When Nb2Ti5O14 in Cmmm, No. 65 is calculated with r2SCAN+U, the mean Bader charge (Ti) is 2.32 e, the mean Bader charge (Nb) is 2.86 e and the mean Bader charge (O) is -1.24 e.
When Al2CaLi2Ge2 in R-3m, No. 166 is calculated with DFT-r2SCAN, the mean Bader charge (Li) is 0.85 e, the mean Bader charge (Ca) is 1.41 e, the mean Bader charge (Al) is 0.82 e and the mean Bader charge (Ge) is -2.37 e.
When C18H15Cl3O2 in P-1 is calculated with r2SCAN+rVV10, the mean Bader charge (C) is 0.10 e, the mean Bader charge (H) is 0.13 e, the mean Bader charge (O) is -1.19 e and the mean Bader charge (Cl) is -0.43 e.
When Au3Pd3Zr2 in R32, No. 155 is calculated with DFT-r2SCAN, the mean Bader charge (Zr) is 1.83 e, the mean Bader charge (Pd) is -0.51 e and the mean Bader charge (Au) is -0.71 e.
When Pd2Ca3Ge2 in Pbcm, No. 57 is calculated with DFT-r2SCAN, the mean Bader charge (Ca) is 1.36 e, the mean Bader charge (Pd) is -1.02 e and the mean Bader charge (Ge) is -1.03 e.
We ran r2SCAN+rVV10 on Li2Sn(OH)6·2H2O in P21/c, No. 14 and found that its mean Bader charge (Li) is 0.90 e, its mean Bader charge (Sn) is 2.61 e, its mean Bader charge (O) is -1.33 e and its mean Bader charge (H) is 0.62 e.
We ran DFT-r2SCAN on Zn3PtY3 in Imm2, No. 44 and found that its mean Bader charge (Y) is 1.58 e, its mean Bader charge (Pt) is -1.81 e and its mean Bader charge (Zn) is -0.97 e.
When Zn11RhSr in C2/m, No. 12 is calculated with DFT-r2SCAN, the mean Bader charge (Sr) is 1.32 e, the mean Bader charge (Rh) is -0.88 e and the mean Bader charge (Zn) is -0.04 e.
We ran DFT-r2SCAN on K2Cd(N3)4 in C2/m and found that its mean Bader charge (K) is 0.88 e, its mean Bader charge (Cd) is 1.33 e and its mean Bader charge (N) is -0.26 e.
We ran DFT-r2SCAN on LaMg6Ag in R-3m and found that its mean Bader charge (La) is 0.87 e, its mean Bader charge (Mg) is 0.28 e and its mean Bader charge (Ag) is -2.56 e.
We ran DFT-r2SCAN on BaRhZn2 in Cmcm and found that its mean Bader charge (Ba) is 1.16 e, its mean Bader charge (Rh) is -1.04 e and its mean Bader charge (Zn) is -0.06 e.
When C15H18ClNO2 in P21, No. 4 is calculated with r2SCAN+rVV10, the mean Bader charge (C) is 0.16 e, the mean Bader charge (H) is 0.08 e, the mean Bader charge (O) is -1.28 e, the mean Bader charge (N) is -1.08 e and the mean Bader charge (Cl) is -0.28 e.
We ran r2SCAN+rVV10 on Ca3LuSb3 in Cc and found that its mean Bader charge (Ca) is 1.38 e, its mean Bader charge (Lu) is 1.65 e and its mean Bader charge (Sb) is -1.93 e.
When Cr2AlAg2S6 in C2/m, No. 12 is calculated with DFT-r2SCAN, the mean Bader charge (Ag) is 0.40 e, the mean Bader charge (Al) is 2.38 e, the mean Bader charge (Cr) is 1.42 e and the mean Bader charge (S) is -1.00 e.
When MnTiB2O6 in R-3, No. 148 is calculated with r2SCAN+U, the mean Bader charge (Mn) is 1.62 e, the mean Bader charge (Ti) is 2.46 e, the mean Bader charge (B) is 2.42 e and the mean Bader charge (O) is -1.49 e.
When HgCs3Br6 in Cmc21, No. 36 is calculated with r2SCAN+rVV10, the mean Bader charge (Cs) is 0.85 e, the mean Bader charge (Hg) is 0.64 e and the mean Bader charge (Br) is -0.53 e.